Computed values

## ferroelectric o-phase (Pca21) Hf$_{0.5}$Zr$_{0.5}$O$_2$ (001) layer between two grounded Ti-terminated TiN (111) contacts, 8 cation planes thick, ordered alloy, rock-salt TiN strained to fit the film, abrupt single-domain model, polarization counted from cubic fluorite, with V in place of all the outermost cations and 1/2 O added for each outermost cation at its top interface, polarized away from the top interface, at the interface that the polarization points away from
r2SCAN+rVV10 results
remark: not checked against measurements; some inner layers became distorted; the film reconstructed here
density of atomic contacts across the interface between film-side O and electrode-side Ti: 34.1 per nm²
length of the shortest contact between oxygen in the film and titanium in the electrode: 2.04 Å
mean interfacial bond length between film O and electrode Ti: 2.09 Å
density of atomic contacts across the interface between film-side V and electrode-side Ti: 21.5 per nm²
length of the shortest contact between vanadium in the film and titanium in the electrode: 2.47 Å
mean interfacial bond length between film V and electrode Ti: 3.15 Å

## Zn4SeS3 (space group P-43m), interstitial As, an ordered alloy
G₀W₀@r2SCAN + r2SCAN relaxation energies results
remark: a lower state may be missing; the guest may have taken a host atom's site; an unsure finite-size correction; the host's gap may be too narrow; not converged with the cell's size; not checked against measurements
(3+/+) defect level above the top of the valence band: 0.80 eV